{"formula": "monoclinic BaZrS₃ (barium zirconium trisulfide)", "sg": "No. 9", "xc": "r²SCAN+rVV10", "mean Bader charge on barium atoms [e]": 1.56, "mean Bader charge on zirconium atoms [e]": 2.14, "mean Bader charge on sulfur atoms [e]": -1.23}
{"formula": "tetragonal Ir5 Sc1 Y4", "sg": "No. 123", "xc": "r²SCAN", "mean Bader charge on yttrium atoms [e]": 1.68, "mean Bader charge on scandium atoms [e]": 1.65, "mean Bader charge on iridium atoms [e]": -1.68}
{"formula": "tetragonal Ge2 In1 La2", "sg": "No. 127", "xc": "r²SCAN", "mean Bader charge on lanthanum atoms [e]": 1.40, "mean Bader charge on indium atoms [e]": -0.40, "mean Bader charge on germanium atoms [e]": -1.20}
{"formula": "monoclinic Ba8 In2 Rh1", "sg": "No. 12", "xc": "r²SCAN", "mean Bader charge on barium atoms [e]": 0.83, "mean Bader charge on rhodium atoms [e]": -2.28, "mean Bader charge on indium atoms [e]": -2.19}
{"formula": "monoclinic Ba4 In1 Sn1", "sg": "No. 15", "xc": "r²SCAN", "mean Bader charge on barium atoms [e]": 1.05, "mean Bader charge on indium atoms [e]": -1.88, "mean Bader charge on tin atoms [e]": -2.30}
{"formula": "orthorhombic Al5 Ba1 Pd1 Rh1", "sg": "No. 44", "xc": "r²SCAN", "mean Bader charge on barium atoms [e]": 1.18, "mean Bader charge on rhodium atoms [e]": -3.92, "mean Bader charge on palladium atoms [e]": -3.39, "mean Bader charge on aluminum atoms [e]": 1.23}
{"formula": "trigonal BaCu₂SnS₄ (barium copper tin sulfide)", "sg": "No. 152", "xc": "r²SCAN", "mean Bader charge on barium atoms [e]": 1.51, "mean Bader charge on copper atoms [e]": 0.51, "mean Bader charge on tin atoms [e]": 1.52, "mean Bader charge on sulfur atoms [e]": -1.01}
{"formula": "orthorhombic Fr2 Mg1 Te2", "sg": "No. 72", "xc": "r²SCAN+rVV10", "mean Bader charge on francium atoms [e]": 0.76, "mean Bader charge on magnesium atoms [e]": 1.59, "mean Bader charge on tellurium atoms [e]": -1.56}
{"formula": "FrTl2Cl3", "sg": "I4/mmm", "xc": "r²SCAN+rVV10", "mean Bader charge on francium atoms [e]": 0.86, "mean Bader charge on thallium atoms [e]": 0.74, "mean Bader charge on chlorine atoms [e]": -0.78}
{"formula": "monoclinic CuSO₄ (cupric sulfate)", "sg": "No. 11", "xc": "r²SCAN+U+rVV10", "mean Bader charge on copper atoms [e]": 1.29, "mean Bader charge on sulfur atoms [e]": 4.01, "mean Bader charge on oxygen atoms [e]": -1.33}
{"formula": "triclinic Cs1 S5 Ta1 V1", "sg": "No. 2", "xc": "r²SCAN+rVV10", "mean Bader charge on cesium atoms [e]": 0.84, "mean Bader charge on tantalum atoms [e]": 2.18, "mean Bader charge on vanadium atoms [e]": 1.56, "mean Bader charge on sulfur atoms [e]": -0.92}
{"formula": "Sc5AgIn4", "sg": "P4/mmm", "xc": "r²SCAN", "mean Bader charge on scandium atoms [e]": 1.33, "mean Bader charge on silver atoms [e]": -1.44, "mean Bader charge on indium atoms [e]": -1.30}
{"formula": "fluorapatite (pentacalcium fluoride triphosphate)", "xc": "r²SCAN", "mean Bader charge on calcium atoms [e]": 1.66, "mean Bader charge on phosphorus atoms [e]": 3.87, "mean Bader charge on oxygen atoms [e]": -1.59, "mean Bader charge on fluorine atoms [e]": -0.85}
{"formula": "orthorhombic B8 Ga1 Ni9", "sg": "No. 63", "xc": "r²SCAN", "mean Bader charge on nickel atoms [e]": 0.18, "mean Bader charge on gallium atoms [e]": 0.53, "mean Bader charge on boron atoms [e]": -0.27}
{"formula": "NaHoS2", "sg": "R-3m", "xc": "r²SCAN", "mean Bader charge on sodium atoms [e]": 0.87, "mean Bader charge on holmium atoms [e]": 1.97, "mean Bader charge on sulfur atoms [e]": -1.42}
{"formula": "La3AuGeSe7", "sg": "P63", "xc": "r²SCAN+rVV10", "mean Bader charge on lanthanum atoms [e]": 1.86, "mean Bader charge on gold atoms [e]": -0.15, "mean Bader charge on germanium atoms [e]": 1.03, "mean Bader charge on selenium atoms [e]": -0.92}